Calculated properties

| compound | space group | case | functional | remark | result |
|---|---|---|---|---|---|
| Mn$_{2}$CoB$_{2}$ | Cmmm | - | r2SCAN | - | density 6.89 g/cm³; energy above competing phases 39 meV/atom; cohesive energy 5.09 eV/atom; states at Fermi level 0.34 per eV per atom |
| Sb$_{2}$O(SO$_{4}$)$_{2}$(10-1) surface | C2/c | - | r2SCAN | - | surface energy 0.23 J/m2 |
| PdBe2 | P63/mmc | - | r2SCAN | - | magnetic moment 0.00 μB/atom |
| Pm$_{3}$Pd$_{20}$P$_{6}$ | Fm-3m | - | linear response in r2SCAN | - | electron-phonon coupling λ in r2SCAN 0.55 |
| TiVO$_{3}$(11-20) surface | R3c | - | r2SCAN+U | - | surface energy 1.64 J/m2 |
| LaBi$_{3}$Ge$_{3}$Se$_{3}$S$_{9}$ | Cc | - | r2SCAN | - | bulk modulus 31 GPa |
| DyAlWO$_{6}$ | Pna2$_{1}$ | - | r2SCAN | - | formation energy -3.13 eV/atom |
| Rb4Hg3Zn3Ge2Se12 | C2/c | - | HSE06 | - | theoretical band gap 1.82 eV |
| AgAuGeSe$_{3}$ | Cc | temperature: 600, bands: hse06, carriers: electrons, doping: 19 | AMSET without the carriers' screening of phonons (r2SCAN's bands fitted to HSE06's, with spin-orbit coupling) | - | mobility of electrons at 600 K by AMSET 28 cm²/(V s); mobility of electrons at 600 K by AMSET along the second-best axis 17 cm²/(V s); share of polar phonons in the pure crystal's scattering of electrons at 600 K 89 %; rate at which polar phonons scatter electrons in the pure crystal at 600 K 102.9 per ps; mobility with 10¹⁹ electrons per cm³ at 600 K by AMSET 23 cm²/(V s); conductivity with 10¹⁹ electrons per cm³ at 600 K by AMSET 37 S/cm |
| HgNiO$_{2}$ | R-3m | temperature: 300, mass of: Hg, mass: 23.0 | Boltzmann equation in r2SCAN+U, with Hg's mass set to 23 | - | mean width of the phonons, as a share of their frequency, at 300 K by the Boltzmann equation in r2SCAN+U, with one element's mass changed 1.15 %; share of the lattice thermal conductivity that is tunnelling between modes at 300 K by the Boltzmann equation in r2SCAN+U, with one element's mass changed 0.76 %; share of the heat-carrying phonons' scattering that is by four-phonon collisions at 300 K by the Boltzmann equation in r2SCAN+U, with one element's mass changed 4.9 %; free path beyond which half of the heat is carried at 300 K by the Boltzmann equation in r2SCAN+U, with one element's mass changed 44.6 nm |
| lanthanum beryllate (La$_{2}$Be$_{2}$O$_{5}$) | C2/c | - | r2SCAN | - | bulk modulus 153 GPa |
| La$_{3}$BiO$_{7}$ | Cmcm | - | DD-r2SCANH with spin-orbit coupling | - | theoretical band gap 3.49 eV |
| alpha-AlF3 | R-3c | - | r2SCAN | - | electronic permittivity 1.93; lowest optical vibration at Γ 120 cm⁻¹; highest vibration at Γ, with the longitudinal shift 805 cm⁻¹ |
| Co$_{2}$InP | Pmmn | - | PBEsol | - | density 8.02 g/cm³; energy above competing phases 23 meV/atom; states at Fermi level 0.42 per eV per atom |
| PbSnS$_{2}$ | Pmc2$_{1}$ | - | r2SCAN+rVV10 | - | formation energy -0.60 eV/atom |
| lanthanum nitride (LaN) | R3m | - | optB86b-vdW | - | magnetic moment 0.00 μB/atom |
| Sc$_{2}$NF$_{2}$ | P-3m1 | - | r2SCAN | - | contrast of the reflectance between polarisations at 633 nm 45 points; mean ε2 of the transitions between bands from 800 to 2500 nm 0.2; mean absorption of a small sphere in water from 700 to 1350 nm 28.5 μm² per μm³; mean absorption of a small sphere in water from 400 to 700 nm 23.6 μm² per μm³ |
| HgZnSn2P4 | I-4 | - | r2SCAN | - | volume 24.0 Å³/atom |
| Ag$_{4}$CuI$_{5}$ | I-4 | element: Ag | r2SCAN+rVV10 | - | lowest frequency by r2SCAN with dispersion forces among the optical phonons at the zone's centre and the waves that double the cell 15 cm⁻¹ |
| B4CN2 | Imma | - | r2SCAN | - | formation energy -0.56 eV/atom |
| Cu$_{2}$HfO$_{3}$ | Pmmn | - | r2SCAN+U | - | electronic permittivity 5.52 |
| CdAs$_{2}$Cl$_{2}$(01-18) surface | R-3m | - | r2SCAN+rVV10 | - | surface energy 0.50 J/m2 |
| MgAs$_{2}$Se$_{4}$(001) surface | C2/m | - | r2SCAN | - | surface energy 0.06 J/m2 |
| Na$_{2}$Al$_{4}$O$_{7}$ | P-1 | - | r2SCAN | - | magnetic moment 0.00 μB/atom |
| orthorhombic perovskite calcium titanate | - | - | r2SCANh | without LO-TO splitting | highest zone-center phonon 832 cm-1 |
| Ni$_{3}$GaTe$_{2}$ | P6$_{3}$/mmc | - | r2SCAN | - | phonon-limited resistivity at 300 K along the best direction in r2SCAN 15.15 μΩ cm; ratio of the highest to the lowest resistivity by direction in r2SCAN 14.90; phonon-limited resistivity at 77 K by Ziman's formula in r2SCAN 3.71 μΩ cm; rise of the phonon-limited resistivity with temperature at 300 K in r2SCAN 0.358 % per K; Drude lifetime of the electrons at 300 K in r2SCAN 14.0 fs; plasma energy in r2SCAN 3.98 eV |
| calcium peroxide (CaO$_{2}$) | Pa-3 | - | a fit to the RPA's screening (on r2SCAN's bands) | - | inverse range of the screening 1.43 Å⁻¹ |
| Ba$_{7}$Zn$_{6}$Hf$_{4}$O$_{21}$ | F-43m | - | r2SCAN | - | bulk modulus 95 GPa |
| YCoSn | Pnma | - | r2SCAN | - | formation energy -0.50 eV/atom |
| ScGeAsTe$_{4}$ | Pnma | temperature: 300 | Boltzmann equation in r2SCAN | - | mean lattice thermal conductivity at 300 K by the Boltzmann equation in r2SCAN 1.38 W/(m K); lattice thermal conductivity in its worst direction at 300 K by the Boltzmann equation in r2SCAN 0.75 W/(m K); ratio of the best direction's lattice thermal conductivity to the worst's at 300 K by the Boltzmann equation in r2SCAN 3.16; mean width of the phonons, as a share of their frequency, at 300 K by the Boltzmann equation in r2SCAN 1.82 %; share of the lattice thermal conductivity that is tunnelling between modes at 300 K by the Boltzmann equation in r2SCAN 11.55 % |
| tantalum oxytriiodide (TaOI$_{3}$) | C2/m | - | r2SCAN+rVV10 | - | bulk modulus 26 GPa |
| CaLa$_{3}$Al$_{6}$Th$_{4}$Si$_{6}$O$_{10}$ | R3m | - | r2SCAN, with independent particles | - | film's extinction coefficient k at 365 nm 2.04; film's refractive index n at 365 nm 3.16 |